Calculated properties

We ran r2SCAN+rVV10 on the reaction Ni(CO)4 → Ni(CO)3* + CO (neutral ligand's displacement) on hydroxylated (0001) surface of α-Al$_2$O$_3$ with a bridging OH density of 15.3 nm⁻² (1.37 nm² cell) and found that its Ni-O internuclear distance across the new bond in the optimized product structure is 2.12 Å.